DFT results

According to DFT-PBEsol, the C54 titanium disilicide (001) surface [Fddd] (6.4 Å thick film) has a surface energy of 2.2 J/m².